r2SCAN predicts that hexagonal palladium antimonide Pd$_5$Sb$_2$ (P6$_3$cm, No. 185) has a perceptual lightness L* of 79, an a* value of 2, a CIELAB b* of 7 and a chroma C* of 7.